Calculations on C4OTi5 (Immm) with GGA-PBEsol yield a lowest Γ-point phonon frequency excluding acoustic modes (imaginary reported as negative) of 179.6 1/cm.
With r²SCAN, we obtain for Cl6Li2Os (R-3) (remark: doubtful: the run may have ended in a false, metastable or unconverged electronic or spin state) an electronic density of states near the Fermi level (within about 0.4 eV) of 0.344 states/eV per atom.
Calculations on As4Ba3Ca3P2 (R32) with HSE yield a crystallographic density Dx of 4.033 g/cc, an average nearest-neighbor distance ⟨dNN⟩ of 2.796 Å, a length of lattice vector a of 8.206 Å, a unit-cell edge length c of 18.93 Å, a ⟨dNN⟩ for As of 2.463 Å and a ⟨dNN⟩ for P of 2.424 Å.
With r²SCAN, we obtain for a Cu4Ni(101) slab (I4/mmm) (9.9 Å thick) an electronic density of states near the Fermi level (within about 0.2 eV) of 0.545 states/eV per atom.